{"formula": "Cs2CdS2", "sg": "Ibam", "xc": "HSE12", "computed widest gap near the Fermi level [eV]": 3.604, "computed gap between filled and empty levels [eV]": 3.604}
{"formula": "CdAl2Te4", "sg": "P-42m", "case": "neutral He interstitial, 28-atom cell", "xc": "RS-DDH", "computed widest gap near the Fermi level [eV]": 2.337, "computed gap between filled and empty levels [eV]": 2.337}
{"formula": "KNbO3", "sg": "Amm2", "xc": "GW (G0W0@r²SCAN)", "computed widest gap near the Fermi level [eV]": 3.479, "computed gap between filled and empty levels [eV]": 3.479}
{"formula": "InGa3AlP5", "sg": "Imm2", "xc": "TM", "computed widest gap near the Fermi level [eV]": 1.429, "computed gap between filled and empty levels [eV]": 1.429}
{"formula": "karrooite (MgTi2O5)", "sg": "Cmcm", "case": "Na substituting for Mg, 1 in 6", "experimental value": "undoped MgTi2O5 (pseudobrookite, Cmcm): band gap = 3.4 eV", "xc": "HSE06", "computed widest gap near the Fermi level [eV]": 4.018, "computed gap between filled and empty levels [eV]": 0.000, "net spin moment of the cell [μB]": 1, "largest spin moment on one atom [μB]": 0.187}
{"formula": "B-tantalum pentoxide", "case": "Au atom occupying a Ta lattice site (Au_Ta), 1 in 12", "experimental value": "undoped Ta2O5 (phase not stated): band gap = 4.2 eV (300 K)", "xc": "DSH", "computed widest gap near the Fermi level [eV]": 3.561, "computed gap between filled and empty levels [eV]": 3.561}
{"formula": "hawleyite (cadmium sulfide)", "case": "Sr atom occupying a Cd lattice site (Sr_Cd), 1 in 16", "experimental value": "undoped CdS (sphalerite, F-43m): band gap = 2.42 eV (298 K)", "xc": "HSE06", "computed widest gap near the Fermi level [eV]": 2.284, "computed gap between filled and empty levels [eV]": 2.284}
{"formula": "Bi3SbS3Te3", "sg": "Cm", "case": "As atom occupying a S lattice site (As_S) (next to 3 Bi), 1 in 9", "xc": "rVV10", "computed widest gap near the Fermi level [eV]": 0.281, "computed gap between filled and empty levels [eV]": 0.000}
{"formula": "Al3B5N5P3", "sg": "Cm", "xc": "r²SCAN+D3(BJ)", "computed widest gap near the Fermi level [eV]": 0.972, "computed gap between filled and empty levels [eV]": 0.972}
{"formula": "hexagonal perovskite Ba5Ta4O15", "case": "Cd atom occupying a Ta lattice site (Cd_Ta) (3-fold site), 1 in 4", "experimental value": "Ba5Ta4O15 (P-3m1): optical gap = 4.06 eV (undoped)", "xc": "HSE06", "remark": "doubtful", "computed widest gap near the Fermi level [eV]": 2.088}
{"formula": "Sn2ZrF8", "sg": "C2/m", "case": "Bi atom occupying a Sn lattice site (Bi_Sn), 1 in 6", "xc": "DD-RSH-CAM", "remark": "doubtful", "computed widest gap near the Fermi level [eV]": 4.035}
{"formula": "BaMgTe2O7", "sg": "Ama2", "case": "La atom occupying a Ba lattice site (La_Ba), 1 in 4", "xc": "HSE06", "remark": "doubtful: a missing or small moment may come from starting with too little spin, or none", "computed widest gap near the Fermi level [eV]": 2.705, "computed gap between filled and empty levels [eV]": 0.000}
{"formula": "Mg3Zn5S5Se3", "sg": "P3m1", "xc": "r²SCAN+D3(BJ)-ATM", "computed widest gap near the Fermi level [eV]": 2.130, "computed gap between filled and empty levels [eV]": 2.130}
{"formula": "B4PAsSb2", "sg": "R3m", "case": "Si atom occupying an As lattice site (Si_As), 1 in 4", "xc": "PBEsol", "computed widest gap near the Fermi level [eV]": 0.338, "computed gap between filled and empty levels [eV]": 0.000}
{"formula": "Y3Sc5N8", "sg": "Cm", "xc": "CAM-B3LYP", "computed widest gap near the Fermi level [eV]": 3.791, "computed gap between filled and empty levels [eV]": 3.791}
{"formula": "calcium metagermanate", "sg": "R-3", "case": "neutral Ge vacancy (V_Ge), 40-atom cell", "xc": "HSE06", "computed widest gap near the Fermi level [eV]": 3.216, "computed gap between filled and empty levels [eV]": 0.490, "net spin moment of the cell [μB]": 2.001, "largest spin moment on one atom [μB]": 0.629}
{"formula": "InGa6As6Sb", "sg": "Cm", "case": "neutral As antisite on the Ga site (As_Ga) (site 6 of 6), 42-atom cell", "xc": "HSEsol", "computed widest gap near the Fermi level [eV]": 0.320, "computed gap between filled and empty levels [eV]": 0.320}
{"formula": "Sr5Bi2O2", "sg": "P4/mmm", "case": "F atom occupying an O lattice site (F_O), 1 in 8", "xc": "optB88-vdW", "remark": "doubtful", "computed widest gap near the Fermi level [eV]": 0.742}
{"formula": "Zn4Se3Te", "sg": "Amm2", "case": "Bi substituting for Te, 1 in 4", "xc": "HSE06", "remark": "doubtful", "computed widest gap near the Fermi level [eV]": 0.454}
{"formula": "In4GaAl2As7", "sg": "P1", "case": "neutral As vacancy (V_As) (site 3 of 7), 28-atom cell", "xc": "mBEEF", "computed widest gap near the Fermi level [eV]": 0.461, "computed gap between filled and empty levels [eV]": 0.000}
{"formula": "BeCd3Zn2Te6", "sg": "P1", "case": "neutral Cd antisite on the Te site (Cd_Te) (site 4 of 6), 24-atom cell", "xc": "HSE06", "computed widest gap near the Fermi level [eV]": 0.449, "computed gap between filled and empty levels [eV]": 0.000}
{"formula": "Ca8N4Se", "sg": "I-4m2", "case": "neutral Ca interstitial (Ca_i), 26-atom cell", "xc": "DD-r²SCANH", "computed widest gap near the Fermi level [eV]": 0.386}
{"formula": "TiSn2S2Se4", "sg": "P-3m1", "case": "P atom occupying a Se lattice site (P_Se) (next to 3 Ti), 1 in 16", "xc": "B3LYP", "remark": "doubtful", "computed widest gap near the Fermi level [eV]": 0.309, "computed gap between filled and empty levels [eV]": 0.000, "net spin moment of the cell [μB]": 0.000, "largest spin moment on one atom [μB]": 0.000}
{"formula": "CaScCuSe3", "sg": "Cmcm", "xc": "HSE06", "computed widest gap near the Fermi level [eV]": 1.504, "computed gap between filled and empty levels [eV]": 1.504}
{"formula": "Cd6ZnSe3Te4", "sg": "P1", "case": "neutral Cd vacancy (V_Cd) (site 3 of 6), 28-atom cell", "xc": "optB88-vdW", "computed widest gap near the Fermi level [eV]": 0.735, "computed gap between filled and empty levels [eV]": 0.000}
{"formula": "K3InCl6", "sg": "R-3", "case": "neutral K vacancy (V_K) (site 2 of 2), 30-atom cell", "xc": "r2SCAN", "computed widest gap near the Fermi level [eV]": 4.420, "computed gap between filled and empty levels [eV]": 0.000}
{"formula": "wolframite-type indium vanadate", "case": "Zr atom occupying an In lattice site (Zr_In), 1 in 4", "xc": "r2SCAN", "computed widest gap near the Fermi level [eV]": 1.838, "computed gap between filled and empty levels [eV]": 0.019}
{"formula": "Cd4ZnSeTe4", "sg": "Cm", "xc": "rev-vdW-DF2", "computed widest gap near the Fermi level [eV]": 0.464, "computed gap between filled and empty levels [eV]": 0.464}
{"formula": "titanite-type CaAlTaO5", "case": "Ge atom occupying an Al lattice site (Ge_Al), 1 in 4", "xc": "r2SCAN", "computed widest gap near the Fermi level [eV]": 4.297, "computed gap between filled and empty levels [eV]": 0.000}
{"formula": "SrCa2WN4", "sg": "Pmn21", "case": "neutral W vacancy (V_W), 32-atom cell", "xc": "r²SCAN-L", "computed widest gap near the Fermi level [eV]": 1.409, "computed gap between filled and empty levels [eV]": 1.409}
{"formula": "KGeF2Cl", "sg": "P21/m", "xc": "DD-PBE0", "computed widest gap near the Fermi level [eV]": 6.285, "computed gap between filled and empty levels [eV]": 6.285}
{"formula": "ordered Ga0.875Al0.125Sb", "sg": "Amm2", "case": "Ge atom occupying a Ga lattice site (Ge_Ga) (site 3 of 4), 1 in 14", "xc": "mTASK", "computed widest gap near the Fermi level [eV]": 0.405, "computed gap between filled and empty levels [eV]": 0.000}